Simulation summary

When Si replacing Hf neighboring Sn replacing Hf in m-hafnium oxide (in its lowest form at each charge) is calculated with DFT-HSE06 (remark: not checked against measurements), the relaxation volume of the defect with charge 0 is 2.0 Å^3, the slope of the defect formation energy versus biaxial strain in the (001) plane (tensile positive) for charge state 0 is 184 meV/% and the ∂E<sub>form</sub>/∂ε for [100] uniaxial loading with free lateral relaxation, tensile strain positive, charge 0 is 50 meV/%.
When Al replacing Si neighboring a vacancy on the N sublattice in sinoite (disilicon dinitride oxide) (in its lowest form at each charge) is calculated with DFT-HSE06 (remark: not checked against measurements), the relaxation volume of the defect with charge 0 is -0.3 Å^3, the slope of the defect formation energy versus biaxial strain in the (001) plane (tensile positive) for charge state 0 is -42 meV/% and the ∂E<sub>form</sub>/∂ε for [100] uniaxial loading with free lateral relaxation, tensile strain positive, charge 0 is -29 meV/%.
When Cl replacing C neighboring P replacing Si in 4H-silicon carbide (in its lowest form at each charge) is calculated with DFT-HSE06 (remark: not checked against measurements), the relaxation volume of the defect with charge 0 is 12.2 Å^3, the slope of the defect formation energy versus biaxial strain in the (001) plane (tensile positive) for charge state 0 is -262 meV/%, the strain derivative of the defect formation energy for uniaxial stress along [100] (tensile strain positive), charge state 0, minimum over defect orientations is -120 meV/% and the dE_f/dε for uniaxial stress ∥ [100] (ε > 0 in tension, q = 0, max. over orientations) is -71 meV/%.
When As on Ge's site next to Bi on Ge's site in diamond-cubic Ge [Fd-3m] (in its lowest form at each charge) is calculated with DFT-HSE06 (remark: the pair may not be bound), the relaxation volume for q = +2, E<sub>F</sub> at the VBM is 20.6 Å^3, the relaxation volume in charge state +2 with the Fermi level at the conduction band minimum is 36.8 Å^3, the sensitivity of the defect formation energy to biaxial tensile strain in the (001) plane, charge state +2, electron chemical potential at the VBM is -121 meV/%, the strain derivative of the defect formation energy for uniaxial stress along [110] (tensile strain positive), charge state +2, E<sub>F</sub> at the VBM, minimum over defect orientations is -61 meV/% and the max ∂E<sub>form</sub>/∂ε for [110] uniaxial stress, tension positive, maximum taken over orientations, charge state q = +2, ε<sub>F</sub> = VBM is -58 meV/%.
When Sr replacing Hf neighboring W replacing Hf in HZO (HfZrO<sub>4</sub>) [Pc] (an ordered alloy, in its lowest form at each charge) is calculated with DFT-HSE06 (remark: not checked against measurements), the relaxation volume for q = -2, E<sub>F</sub> at the VBM is 12.4 Å^3 and the relaxation volume in charge state -2 with the Fermi level at the conduction band minimum is 8.9 Å^3.
We ran DFT-r2SCAN on Fe on Ga's site next to Si on Ga's site in β-Ga2O3 [C2/m] (in its lowest form at each charge) (remark: not checked against measurements) and found that its relaxation volume for q = +1, E<sub>F</sub> at the VBM is -2.8 Å^3 and its relaxation volume in charge state +1 with the Fermi level at the conduction band minimum is 4.4 Å^3.
We ran DFT-HSE06 on substitutional Bi neighboring N at an interstitial site in silicon (Si) (in its lowest form at each charge) and found that its relaxation volume for q = +1, E<sub>F</sub> at the VBM is 21.9 Å^3, its relaxation volume in charge state +1 with the Fermi level at the conduction band minimum is 19.1 Å^3, its biaxial strain coefficient of the defect formation energy ((001) plane, tensile positive), lowest value over all orientations, charge state +1, Fermi energy at the valence-band edge is -237 meV/%, its maximum dE_f/dε over defect orientations for biaxial tensile strain in the (001) plane, q = +1, E<sub>F</sub> at the VBM is -32 meV/%, its strain derivative of the defect formation energy for uniaxial stress along [110] (tensile strain positive), charge state +1, E<sub>F</sub> at the VBM, minimum over defect orientations is -130 meV/% and its max ∂E<sub>form</sub>/∂ε for [110] uniaxial stress, tension positive, maximum taken over orientations, charge state q = +1, ε<sub>F</sub> = VBM is 24 meV/%.
When C replacing N neighboring Sc replacing Al in aluminum nitride (AlN) (in its lowest form at each charge) is calculated with DFT-r2SCAN (remark: not checked against measurements), the relaxation volume for q = +3, E<sub>F</sub> at the VBM is 14.8 Å^3, the relaxation volume in charge state +3 with the Fermi level at the conduction band minimum is 35.1 Å^3, the sensitivity of the defect formation energy to biaxial tensile strain in the (001) plane, charge state +3, electron chemical potential at the VBM is -118 meV/%, the strain derivative of the defect formation energy for uniaxial stress along [100] (tensile strain positive), charge state +3, E<sub>F</sub> at the VBM, minimum over defect orientations is -64 meV/% and the max ∂E<sub>form</sub>/∂ε for [100] uniaxial stress, tension positive, maximum taken over orientations, charge state q = +3, ε<sub>F</sub> = VBM is -10 meV/%.
We ran DFT-r2SCAN on C on P's site next to Sn on In's site in zinc-blende InP [F-43m] (in its lowest form at each charge) and found that its relaxation volume of the defect with charge 0 is -22.8 Å^3, its slope of the defect formation energy versus biaxial strain in the (001) plane (tensile positive) for charge state 0 is 88 meV/%, its strain derivative of the defect formation energy for uniaxial stress along [110] (tensile strain positive), charge state 0, minimum over defect orientations is 42 meV/% and its dE_f/dε for uniaxial stress ∥ [110] (ε > 0 in tension, q = 0, max. over orientations) is 46 meV/%.
When Cl on O's site next to Si on Zr's site in monoclinic ZrO2 [P21/c] (in its lowest form at each charge) is calculated with DFT-r2SCAN (remark: not checked against measurements), the relaxation volume for q = +1, E<sub>F</sub> at the VBM is 4.8 Å^3, the relaxation volume in charge state +1 with the Fermi level at the conduction band minimum is 4.9 Å^3, the sensitivity of the defect formation energy to biaxial tensile strain in the (001) plane, charge state +1, electron chemical potential at the VBM is 141 meV/% and the dE_f/dε (uniaxial stress ∥ [100], tensile ε > 0, q = +1, E<sub>F</sub> = E<sub>VBM</sub>) is 22 meV/%.
We ran RPBE on a W-vacancy complex in nickel (Ni) (in the lowest form on its migration path) (remark: this method missed its lab check) and found that its defect relaxation volume is 0.6 Å^3.
When B replacing Mg neighboring Li replacing Mg in magnesium oxide (MgO) (in its lowest form at each charge) is calculated with DD-r2SCAN (remark: not checked against measurements), the relaxation volume of the defect with charge 0 is 0.3 Å^3, the minimum dE_f/dε over defect orientations for biaxial tensile strain in the (001) plane, charge state 0 is -17 meV/%, the biaxial strain coefficient of the defect formation energy ((001) plane, tensile positive), highest value over all orientations, charge state 0 is 20 meV/%, the strain derivative of the defect formation energy for uniaxial stress along [110] (tensile strain positive), charge state 0, minimum over defect orientations is -33 meV/% and the dE_f/dε for uniaxial stress ∥ [110] (ε > 0 in tension, q = 0, max. over orientations) is 41 meV/%.
We ran DFT-r2SCAN on C at an interstitial site neighboring a vacancy in silver (Ag) [Fm-3m] and found that its defect relaxation volume (216-site supercell) is 2.9 Å^3, its minimum interatomic distance between the defect atom and Ag is 2.14 Å, its offset of the C atom from the centre of the vacant lattice site is 1.95 Å and its Q<sub>Bader</sub>(C), defect atom is -0.67 e.
When interstitial Au in hexagonal La2O3 [P-3m1] (in the lowest form on its migration path) is calculated with DFT-HSE06 (remark: a rival form or path lies close; not checked against measurements), the relaxation volume for q = +1, E<sub>F</sub> at the VBM is 30.7 Å^3 and the relaxation volume in charge state +1 with the Fermi level at the conduction band minimum is 31.5 Å^3.
We ran RPBE on migration of the B interstitial in iron (Fe) [Im-3m] (ferromagnetic, at the highest saddle for diffusion in three dimensions, B next to 4 Fe) (remark: rough, from a coarse k-mesh) and found that its defect relaxation volume is 12.2 Å^3.
When B replacing Ga neighboring Ga on the As site in gallium arsenide (GaAs) (in its lowest form at each charge) is calculated with DD-r2SCAN (remark: the spin is unsure), the relaxation volume of the defect with charge 0 is -13.1 Å^3, the minimum dE_f/dε over defect orientations for biaxial tensile strain in the (001) plane, charge state 0 is 31 meV/%, the biaxial strain coefficient of the defect formation energy ((001) plane, tensile positive), highest value over all orientations, charge state 0 is 90 meV/%, the strain derivative of the defect formation energy for uniaxial stress along [110] (tensile strain positive), charge state 0, minimum over defect orientations is 10 meV/% and the dE_f/dε for uniaxial stress ∥ [110] (ε > 0 in tension, q = 0, max. over orientations) is 75 meV/%.
We ran DFT-r2SCAN on O at an interstitial site neighboring a vacancy on the Al sublattice in Pd<sub>2</sub>Al<sub>3</sub> [P-3m1] (vacancy on the 1a Al site) (remark: only metastable, as the same atoms are lower as a pair) and found that its defect relaxation volume (180-site supercell) is 2.8 Å^3, its minimum interatomic distance between the defect atom and Al is 1.82 Å, its offset of the O atom from the centre of the vacant lattice site is 2.47 Å and its Q<sub>Bader</sub>(O), defect atom is -1.72 e.
We ran DFT-PBEsol on off-center Cl on the Pt site in platinum silicide (PtSi) [Pnma] (remark: the crystal distorts easily, so it may depend on the cell; another form may be the real one) and found that its defect relaxation volume (192-site supercell) is 8.7 Å^3, its minimum interatomic distance between the defect atom and Si is 2.14 Å, its off-center displacement of the Cl defect atom is 1.00 Å and its Q<sub>Bader</sub>(Cl), defect atom is -0.72 e.
When B on Ga's site next to Fe on Ga's site in wurtzite GaN [P63mc] (in its lowest form at each charge) is calculated with DD-r2SCAN (remark: not checked against measurements), the relaxation volume of the defect with charge 0 is -11.9 Å^3, the slope of the defect formation energy versus biaxial strain in the (001) plane (tensile positive) for charge state 0 is 227 meV/%, the strain derivative of the defect formation energy for uniaxial stress along [100] (tensile strain positive), charge state 0, minimum over defect orientations is 66 meV/% and the dE_f/dε for uniaxial stress ∥ [100] (ε > 0 in tension, q = 0, max. over orientations) is 82 meV/%.
When migration of the C interstitial in diniobium nitride (Nb<sub>2</sub>N) [P-31m] (at rest C takes a site of N and pushes that atom out, at the highest saddle for diffusion in three dimensions, C next to 4 Nb, host N displaced off the lattice sites) is calculated with DFT-r2SCAN (remark: rough, from a coarse k-mesh), the defect relaxation volume is 7.4 Å^3.
We ran DD-r2SCAN on Hf on Ga's site in zinc-blende GaP [F-43m] (in its lowest form at each charge) (remark: not checked against measurements) and found that its relaxation volume for q = +1, E<sub>F</sub> at the VBM is 13.0 Å^3, its relaxation volume in charge state +1 with the Fermi level at the conduction band minimum is 10.1 Å^3, its sensitivity of the defect formation energy to biaxial tensile strain in the (001) plane, charge state +1, electron chemical potential at the VBM is -84 meV/% and its dE_f/dε (uniaxial stress ∥ [110], tensile ε > 0, q = +1, E<sub>F</sub> = E<sub>VBM</sub>) is -41 meV/%.
When Mg on Al's site next to a vacancy of O in theta-Al2O3 [C2/m] (in its lowest form at each charge) is calculated with DFT-HSE06 (remark: not checked against measurements), the relaxation volume for q = +1, E<sub>F</sub> at the VBM is 5.3 Å^3, the relaxation volume in charge state +1 with the Fermi level at the conduction band minimum is 12.5 Å^3, the sensitivity of the defect formation energy to biaxial tensile strain in the (001) plane, charge state +1, electron chemical potential at the VBM is -19 meV/% and the dE_f/dε (uniaxial stress ∥ [100], tensile ε > 0, q = +1, E<sub>F</sub> = E<sub>VBM</sub>) is 2 meV/%.
When interstitial Si in rhombohedral LaAlO3 [R-3c] (in the lowest form on its migration path) is calculated with DFT-r2SCAN (remark: rough, as the host's stress is far from linear; depends on the cell's size; a rival form or path lies close; not checked against measurements), the relaxation volume of the defect with charge 0 is 22.9 Å^3.
We ran DFT-HSE06 on interstitial Cl in alpha-quartz GeO2 [P3121] (in the lowest form on its migration path) (remark: a rival form or path lies close; not checked against measurements) and found that its relaxation volume for q = -1, E<sub>F</sub> at the VBM is 33.6 Å^3 and its relaxation volume in charge state -1 with the Fermi level at the conduction band minimum is 24.6 Å^3.